{"formula": "threefold-coordinated Si atom with one dangling bond and three N neighbours, near the interface between Si3N4 and the polar faces of Al0.25Ga0.75N", "case": "5.1 Å into the amorphous Si3N4 from interface 2, the N face, (000-1), of Al0.25Ga0.75N against Si3N4, total charge 0, reaction: Si• + NH3 → Si-NH2 + H", "xc": "RPBE", "remark": "one path at one site in one model; the bonds that change differ from those named; not checked against measurements", "energy of the transition state relative to the neutral dangling bond alone and NH3 in the gas [eV]": 1.77, "energy of the final state relative to the neutral dangling bond alone and NH3 in the gas [eV]": 1.77}
{"formula": "hydroxylated m-HfO2 (-111) bearing 2.3 on-top and 2.3 bridge-bonded OH/nm², after replacement of OH by F at 4.6/nm²", "case": "one impact of a neutral 25 eV Ar atom, 0° incidence, line of flight 1.81 Å from O located 0.2 Å under the top and 0.91 Å from O located 1.0 Å under the top, surface temperature 0 K", "xc": "RPBE on r2SCAN geometries", "remark": "not checked against measurements; one trajectory, not a mean; too near zero to tell its sign", "lasting energy change (of the relaxed slab and whatever left it, at rest, over the untouched slab and the free projectile) [eV]": 0.00}
{"formula": "gaseous Ti(OMe)4(NHMe2)", "case": "name: (dimethylamine)tetramethoxotitanium", "xc": "binary-encounter-Bethe (BEB) theory on Hartree-Fock orbitals with an ωB97M-V threshold", "remark": "not checked against measurements", "electron-impact ionization rate coefficient (Maxwellian electrons, kT = 2 eV) [m³/s]": 5e-16, "electron-impact ionization rate coefficient (Maxwellian electrons, kT = 3 eV) [m³/s]": 4.2e-15, "electron-impact ionization rate coefficient (Maxwellian electrons, kT = 5 eV) [m³/s]": 3e-14, "electron-impact ionization rate coefficient (Maxwellian electrons, kT = 10 eV) [m³/s]": 1.7e-13}
{"formula": "reaction Al(dmap)(CH3)* → Al(dmap)* + CH3* on Al/Cu-terminated η2-CuAl(001) (axes b < c < a)", "case": "dmap: 1-dimethylamino-2-propoxide", "xc": "RPBE//rev-vdW-DF2", "remark": "this method puts whole depositions too far uphill", "reaction energy (each species adsorbed separately) [eV]": -0.14}
{"formula": "substitutional Hf at a site 0.7 Å below the Mo(111) surface", "xc": "BEEF-vdW on rescaled rev-vdW-DF2 geometries", "remark": "the same calculation in rev-vdW-DF2 missed its lab check on pure metals", "substitution energy (Hf taken from solid Hf, Mo returned to solid Mo) [eV]": -0.22, "segregation energy (from the like site 5.2 Å deep, negative if this site is favored) [eV]": -0.09}
{"formula": "one Cr atom on free-standing monolayer 1T-SnS2 with two S vacancies, one in each face and as close as they can be", "xc": "r2SCAN+rVV10", "remark": "this method missed its lab check; a lower state that displaces an atom of the sheet isn't counted", "binding energy (at its deepest site, against the free atom, positive if bound) [eV]": 3.61, "energy relative to bulk Cr (at its deepest site) [eV]": 0.14, "energy relative to an adatom on the pristine sheet (at its deepest site) [eV]": -0.41}
{"formula": "a 4-atom Sb cluster on bare ZrN(100)", "case": "lowest form found, unreacted with the surface", "xc": "r2SCAN+rVV10", "remark": "this method missed its lab check", "binding energy per atom against isolated adatoms (positive if bound) [eV]": -0.08, "binding energy per atom against free atoms (positive if bound) [eV]": 3.40, "energy to split into adsorbed clusters of 2 and 2 atoms [eV]": 0.61}
{"formula": "NH2NH* → NH2* + NH* on Pt(111)", "xc": "harmonic transition-state theory on optB88-vdW//rev-vdW-DF2", "remark": "the same calculation in rev-vdW-DF2 missed its lab check on barriers", "log10 of the forward rate constant in s⁻¹ (200 °C)": 5.6, "log10 of the forward rate constant in s⁻¹ (300 °C)": 7.2, "log10 of the forward rate constant in s⁻¹ (400 °C)": 8.3, "log10 of the backward rate constant in s⁻¹ (300 °C, per site at unit coverages)": -0.2}
{"formula": "amorphous 1:4:1 indium-gallium-zinc oxide", "case": "O atom (bonded to 1 In and 2 Ga; 3.38 Å from the defect) at an O vacancy (charge 0; the missing O was bonded to 2 Ga and 1 Zn; nearest metals Ga at 1.5 Å, Ga at 1.6 Å, Zn at 2.7 Å, Ga at 3.0 Å and Ga at 3.5 Å)", "xc": "DFT (r2SCAN)", "remark": "not checked against measurements; a learned potential made the glass; with the core hole its sign may differ", "initial-state O 1s binding-energy shift (relative to its element's mean in the defect-free film) [eV]": 0.03, "initial-state O 1s binding-energy shift (relative to the same atom without the defect) [eV]": -0.28}
{"formula": "wurtzite AlN", "sg": "P63mc", "case": "Hf on Al's site next to Ti on Al's site, charge 0, spin 1, about C1 symmetry, nucleus: Al with 4 N at 1.86 to 1.91 Å, 3.2 Å from the atom with the most spin", "xc": "PBEsol on HSE06 geometries", "quadrupole coupling eQVzz/h of ²⁷Al [MHz]": 2.90, "net spin on the atom (in its Voronoi cell) [electrons]": 0.010}
{"formula": "amorphous In-Zn-O with In:Zn = 1:5", "case": "In atom (bonded to 6 O; 3.31 Å from the defect) at an O vacancy holding two H (charge +2; as one H on metal and a hydroxyl; the missing O was bonded to 2 In and 2 Zn; nearest metals Zn at 1.9 Å, Zn at 1.9 Å, In at 2.6 Å, In at 2.9 Å and Zn at 3.3 Å)", "xc": "HSE06 on r2SCAN geometries", "remark": "such values missed their lab check, which had only other elements; a learned potential made the glass", "quadrupole coupling C_Q of ¹¹⁵In [MHz]": -289}
{"formula": "amorphous In-Ga-Zn oxide (In:Ga:Zn = 1:2:1)", "case": "O atom (bonded to 2 In, 1 Ga and 1 Zn; 3.38 Å from the defect) at interstitial H (charge +1; as a hydroxyl; nearest metals In at 2.6 Å, Zn at 2.7 Å, In at 2.8 Å, Zn at 2.9 Å and In at 3.0 Å)", "xc": "DFT (r2SCAN)", "remark": "such values missed their lab check; a learned potential made the glass", "quadrupole coupling C_Q of ¹⁷O [MHz]": 2.44, "field-gradient asymmetry η": 0.80}
{"formula": "amorphous Ga-Zn-O with Ga:Zn = 5:1", "case": "Ga atom (bonded to 4 O; 3.43 Å from the defect) at an O vacancy holding one H (charge -1; as H on metal; the missing O was bonded to 2 Ga and 1 Zn; nearest metals Ga at 1.6 Å, Ga at 1.6 Å, Zn at 2.3 Å, Ga at 2.9 Å and Ga at 3.1 Å)", "xc": "HSE06 on r2SCAN geometries", "remark": "such values missed their lab check; a learned potential made the glass; metals trap two of the electrons; the sign means little, as η is near 1", "quadrupole coupling C_Q of ⁷¹Ga [MHz]": 12.3}
{"formula": "gaseous AlMe(OH2)", "case": "name: aqua(methyl)aluminium", "xc": "G0W0@ωB97X-D3(BJ)//ωB97X-D3(BJ)", "binding energy of occupied level 1 (counted from the highest, with levels of like energy grouped) [eV]": 6.9}
{"formula": "a free-standing (111) film of 6 cation layers cut from cubic (fluorite, Fm-3m) CeO2", "case": "1×2 cell, bare, doped with 2 Gd for Ce and 1 O vacancy per 102 Å² cell, dopants in the middle layers", "xc": "one-shot HSE06 on r2SCAN+rVV10 orbitals and geometries", "remark": "not checked against measurements", "solution energy (taking up bixbyite Gd2O3 and giving off fluorite CeO2) [eV per Gd]": 0.279}
{"formula": "a 6-atom Pt cluster on β-Si3N4(10-10) with 4.5 NH2 and 4.5 NH per nm²", "case": "lowest form found, unreacted with the surface", "xc": "r2SCAN+rVV10", "remark": "this method missed its lab check; an atom lies within the surface; may include a change of the surface itself; a lower flat form between the capping groups may have been missed; rests on an intact structure that is metastable against reacting with the surface; the flat form isn't level", "energy to detach one atom as an isolated adatom [eV]": 2.25}
{"formula": "rutile TiO2 with 1 Ti replaced by Er and 1 interstitial hydrogen in a supercell of 16 formula units", "case": "most stable configuration found, fully relaxed cell, P1 symmetry", "xc": "DFT (LDA)", "remark": "not checked against measurements; the rutile cell can't hold a distortion that may lower it; 4f levels left out", "calculated band gap [eV]": 1.93}
{"formula": "CH2CH2OH on the (111) surface of iridium precovered with 7.8 chlorine atoms per nm²", "case": "1.03 nm² surface supercell", "xc": "rev-vdW-DF2", "remark": "the layer rearranges into a higher form than its reference, and a lower one may exist; the search may have missed a lower arrangement of the layer", "net Bader charge on the adsorbate [e]": 0.05, "work function change on adsorption [eV]": -0.40, "highest harmonic wavenumber of the adsorbate [cm-1]": 3128}
{"formula": "amorphous ZrO2 between TiN(001) electrodes with 5.2 more O per nm²", "case": "O atom (bonded to 1 Ti at 1.97 Å and 2 Zr at 2.09 to 2.10 Å; 0.4 Å from the defect's centre; 2.0 Å into the amorphous ZrO2 from the electrode's outer plane) at an O vacancy (2.0 Å into the amorphous ZrO2 from the electrode's outer plane) in a stack", "xc": "LAK ΔSCF on r2SCAN geometries", "remark": "atoms' shifts narrowly missed their lab check; one small model of the interface; includes a wider rearrangement of the stack; atoms move off their sites; the defect has rebonded away from its first site; the oxide's binding energies are probably too high", "core-level O 1s binding energy (from the Fermi level, calibrated to one measured line) [eV]": 530.45}
{"formula": "InGaZnO4 (R3m) containing 1.4×10²¹ cm⁻³ of Pb_In defects (11.1% of In sites)", "case": "host crystal with unmixed Ga and Zn layers at its undoped r2SCAN lattice constants, regularly spaced neutral dopants, without spin-orbit effects", "xc": "LAK on r2SCAN geometries", "remark": "not checked against measurements; its carriers are neither clearly free nor bound", "mean energy of the minority-spin Pb s level in the conduction band (above the valence band edge) [eV]": 2.10, "bottom of the minority-spin Pb s level in the conduction band (above the valence band edge) [eV]": 1.93, "top of the minority-spin Pb s level in the conduction band (above the valence band edge) [eV]": 2.20, "filling of the minority-spin Pb s level in the conduction band [%]": 0.0, "share on Pb of the minority-spin Pb s level in the conduction band [%]": 34}
{"formula": "c-Si", "case": "complex of an interstitial iron atom and a substitutional gold dopant, charge -1, spin 2, about Cs symmetry, nucleus: Si with 4 Si at 2.34 to 2.41 Å and 1 Fe at 2.57 Å, 2.57 Å from the atom with the most spin", "xc": "DD-PBE0 on HSE06 geometries", "remark": "the ground state is unsure", "net spin on the atom (in its Voronoi cell) [electrons]": 0.040}
{"formula": "interstitial W atom in porous organosilicate glass (SiCOH) with two methyls per three Si atoms", "case": "E_F at midgap", "xc": "r2SCAN+rVV10 on r2SCAN geometries", "remark": "not checked against measurements; the glass is a bond-switching model; a higher charge may be more stable; no lower charge was tried", "most stable charge state [e]": 0.00}
{"formula": "gas-phase abstraction pathway from ZrF4 + SiCl3 to ZrF3 + SiCl3F", "xc": "transition-state theory with Eckart tunneling on r2SCAN-D4//ωB97X-D3(BJ)", "remark": "not checked against measurements", "log10 of the rate constant in cm³ molecule⁻¹ s⁻¹ (100 °C, high-pressure limit)": -17.8, "log10 of the rate constant in cm³ molecule⁻¹ s⁻¹ (200 °C, high-pressure limit)": -17.1, "log10 of the rate constant in cm³ molecule⁻¹ s⁻¹ (300 °C, high-pressure limit)": -16.6, "log10 of the rate constant in cm³ molecule⁻¹ s⁻¹ (400 °C, high-pressure limit)": -16.3}
{"formula": "ordered Hf0.5Zr0.5O2", "sg": "Pc, monoclinic", "case": "hafnium-site chromium, polar orthorhombic phase, Hf and Zr in alternate (001) planes, charge +1, spin 1/2, about C1 symmetry, nucleus: O with 1 Cr at 1.83 Å, 1 Hf at 2.09 Å and 1 Zr at 2.24 Å, 1.83 Å from the atom with the most spin", "xc": "r2SCAN on HSE06 geometries", "remark": "may be spin-contaminated; in a test radical the isotropic part was over 25% off the all-electron value", "isotropic ¹⁷O hyperfine coupling a [MHz]": 2.12, "axial ¹⁷O hyperfine coupling b (A∥ = a + 2b) [MHz]": -5.28}